With PBEsol, we obtain for ordered W0.6Mo0.4 (I4/mmm) a density of states within about 0.2 eV of the Fermi energy of 0.507 states/eV per atom, a Drude plasma energy ħω_p averaged over directions of 7.822 eV, a free-carrier plasma energy in the ab plane of 7.895 eV, a ħω_p,c of 7.675 eV, a (ρλ)_avg over directions of 7.352 10⁻¹⁶ Ω m² and a basal-plane ρλ of 7.263 10⁻¹⁶ Ω m².

Calculations on ordered Ge0.75Si0.25 (P3m1) with PBEsol0 yield a theoretical lowest direct band-gap energy E_dir of 1.197 eV.

With PBEsol, we obtain for anatase TiO2 (I4_1/amd) an elastic modulus C13 of 148.8 GPa, an elastic modulus C33 of 192.2 GPa, an elastic modulus C44 of 45.29 GPa, a Voigt-Reuss-Hill Poisson ratio ν_VRH of 0.364, an isotropic aggregate V_P of 8.272 km s⁻¹ and a polycrystalline transverse sound velocity of 3.830 km s⁻¹. When TiO2 (P42/mnm) is measured, the Poisson's ratio is 0.28 (296 K, purity 99.6%, sample density 4.01 g/cm3). When TiO2 (rutile, P42/mnm) is measured, the longitudinal speed of sound is 9.21 km/s (isotropic polycrystalline average) and the transverse speed of sound is 5.138 km/s (single crystal, 298 K, Hill average from single-crystal constants, ultrasonic pulse).

Calculations on δ′-NbN (P6_3/mmc) (-1.2% biaxial strain in the (0001) plane) with revPBE yield a density of states within about 0.2 eV of the Fermi energy of 0.185 states/eV per atom and a Fermi velocity averaged over the Fermi surface of 4.646 10⁵ m/s.